Computed values

Crystal, Case, Theory, Remark, IR intensity per cell with the field normal to the surface [km/mol]
amorphous SiO2 slab bearing 4.1 OH per square nanometer of surface, "band of the antisymmetric C-H stretch of CH2 bonded to two C (mixed with the antisymmetric C-H stretch of CH2 bonded to C and Si; one mode per cell) at the reacting site before the step O-H* + O-Si(nPr)Cl2* → (O)2Si(nPr)Cl* + HCl (earlier: Si(nPr)Cl3 binds at O-H and loses Cl as HCl), 1.5 nm² surface cell", rev-vdW-DF2, "not checked against measurements; one small patch, and a learned potential made the glass", 3.6
unpassivated Si(100) reconstructed into asymmetric dimers with p(2×2) periodicity, "band of the C-C stretch of CH bonded to two C and Hf (mixed with the rock of CH3 bonded to N; the lower in wavenumber of 2 such; one mode per cell) at the reacting site after the step HfCp(NMe2)3 → Hf(C5H5)(NMe2)2* + NMe2*, 1.2 nm² surface cell", r2SCAN+rVV10, not checked against measurements; the product may have lower forms, 0.0
β-Si3N4(0001) with 6.0 NH2/nm² and 6.0 NH/nm², "band of the C-H stretch of CH2 bonded to C and N (mixed with the symmetric C-H stretch of CH3 bonded to N; the lower in wavenumber of 2 such; 2 modes per cell) at the reacting site before the step N-Hf(NH2)(NEtMe)2* + NH3 → N-Hf(NH2)2(NEtMe)* + HNEtMe (earlier: Hf(NEtMe)4 binds at N-H and loses NEtMe as HNEtMe, then NH3 replaces the grafted group's NEtMe with NH2, releasing HNEtMe), 1.5 nm² surface cell", rev-vdW-DF2, not checked against measurements, 21